{"formula": "AuScGe", "sg": "P-6m2, No. 187", "xc": "r2SCAN meta-GGA", "N(EF) including spin-orbit coupling [per eV per atom]": 0.16}
{"formula": "Al12Pt6Ca", "sg": "R-3m, No. 166", "xc": "r2SCAN meta-GGA", "N(EF) including spin-orbit coupling [per eV per atom]": 0.16, "cohesive energy with SOC [eV atom⁻¹]": 4.87}
{"formula": "Al9Ir3Sr2", "sg": "C2/c, No. 15", "xc": "r2SCAN meta-GGA", "N(EF) including spin-orbit coupling [per eV per atom]": 0.35}
{"formula": "Ag2TlRbCl5", "sg": "P4/mmm, No. 123", "xc": "r2SCAN+rVV10", "N(EF) including spin-orbit coupling [per eV per atom]": 0.21}
{"formula": "WO2I2", "sg": "P4/mmm", "xc": "r2SCAN+rVV10", "N(EF) including spin-orbit coupling [per eV per atom]": 0.20}
{"formula": "BiPd14Mn", "sg": "P4/mmm, No. 123", "xc": "r2SCAN meta-GGA", "N(EF) including spin-orbit coupling [per eV per atom]": 1.05}
{"formula": "PdAu3Sn6", "sg": "P3m1", "xc": "r2SCAN meta-GGA", "N(EF) including spin-orbit coupling [per eV per atom]": 0.37}
{"formula": "olivine-type Mn2GeTe4", "xc": "r2SCAN+rVV10", "N(EF) including spin-orbit coupling [per eV per atom]": 0.10}
{"formula": "ScCuTlS3", "sg": "P2_1/m, No. 11", "xc": "r2SCAN meta-GGA", "N(EF) including spin-orbit coupling [per eV per atom]": 0.44}
{"formula": "Sr5Ga5Sn", "sg": "P-6m2", "xc": "r2SCAN meta-GGA", "N(EF) including spin-orbit coupling [per eV per atom]": 0.35}
{"formula": "AuCu3Ba4", "sg": "Pmm2, No. 25", "xc": "r2SCAN meta-GGA", "N(EF) including spin-orbit coupling [per eV per atom]": 0.72}
{"formula": "Pd14AgTe", "sg": "Amm2", "xc": "r2SCAN meta-GGA", "N(EF) including spin-orbit coupling [per eV per atom]": 1.17}
{"formula": "IrNi2Nb2", "sg": "P4/mbm, No. 127", "xc": "r2SCAN meta-GGA", "N(EF) including spin-orbit coupling [per eV per atom]": 0.39, "cohesive energy with SOC [eV atom⁻¹]": 6.04}
{"formula": "PdHf", "sg": "Pm-3m, No. 221", "xc": "r2SCAN meta-GGA", "N(EF) including spin-orbit coupling [per eV per atom]": 0.79}
{"formula": "Cu2Ir3Sr", "sg": "P6/mmm, No. 191", "xc": "r2SCAN meta-GGA", "N(EF) including spin-orbit coupling [per eV per atom]": 0.76}
{"formula": "BaMgAu2Zn2", "sg": "P-3m1", "xc": "r2SCAN meta-GGA", "N(EF) including spin-orbit coupling [per eV per atom]": 0.45}
{"formula": "ZnAuNi2", "sg": "P4/mmm, No. 123", "xc": "r2SCAN meta-GGA", "N(EF) including spin-orbit coupling [per eV per atom]": 0.82}
{"formula": "Zn3IrCa2Ge4", "sg": "P-4m2, No. 115", "xc": "r2SCAN meta-GGA", "N(EF) including spin-orbit coupling [per eV per atom]": 0.38}
{"formula": "GaAuY2", "sg": "P2_1/m, No. 11", "xc": "r2SCAN meta-GGA", "N(EF) including spin-orbit coupling [per eV per atom]": 0.39}
{"formula": "Rh2FeNp", "sg": "P4/mmm, No. 123", "xc": "r2SCAN meta-GGA", "N(EF) including spin-orbit coupling [per eV per atom]": 0.94}
{"formula": "Sn2PdIrLa", "sg": "P4/nmm, No. 129", "xc": "r2SCAN meta-GGA", "N(EF) including spin-orbit coupling [per eV per atom]": 0.45}
{"formula": "CoPd2Au", "sg": "R-3m", "xc": "r2SCAN meta-GGA", "N(EF) including spin-orbit coupling [per eV per atom]": 0.83}
{"formula": "AgBa2Tl2O6", "sg": "C2/m, No. 12", "xc": "r2SCAN meta-GGA", "N(EF) including spin-orbit coupling [per eV per atom]": 0.13}
{"formula": "Sc6RhSn2", "sg": "P-62m", "xc": "r2SCAN meta-GGA", "N(EF) including spin-orbit coupling [per eV per atom]": 0.65}
{"formula": "Bi3Y6As2Te", "sg": "C2/m, No. 12", "xc": "r2SCAN+rVV10", "N(EF) including spin-orbit coupling [per eV per atom]": 0.22}
{"formula": "Ir3Ca2Si5", "sg": "C2/c, No. 15", "xc": "r2SCAN meta-GGA", "N(EF) including spin-orbit coupling [per eV per atom]": 0.21, "cohesive energy with SOC [eV atom⁻¹]": 5.51}
{"formula": "Pt2Ni5Mn", "sg": "Pbam, No. 55", "xc": "r2SCAN meta-GGA", "N(EF) including spin-orbit coupling [per eV per atom]": 0.74, "cohesive energy with SOC [eV atom⁻¹]": 4.75}
{"formula": "Ga3Au2", "sg": "P-3m1, No. 164", "xc": "r2SCAN meta-GGA", "N(EF) including spin-orbit coupling [per eV per atom]": 0.33}
{"formula": "AgIn4Sn4", "sg": "I-42m", "xc": "r2SCAN meta-GGA", "N(EF) including spin-orbit coupling [per eV per atom]": 0.50}
{"formula": "Bi5Mg7", "sg": "C2/m, No. 12", "xc": "r2SCAN+rVV10", "N(EF) including spin-orbit coupling [per eV per atom]": 0.18}
{"formula": "Zn3PtRh2Mg3", "sg": "P-62m, No. 189", "xc": "r2SCAN meta-GGA", "N(EF) including spin-orbit coupling [per eV per atom]": 0.33, "cohesive energy with SOC [eV atom⁻¹]": 3.23}
{"formula": "La2ScRh4Sn3", "sg": "P-4m2", "xc": "r2SCAN meta-GGA", "N(EF) including spin-orbit coupling [per eV per atom]": 0.68}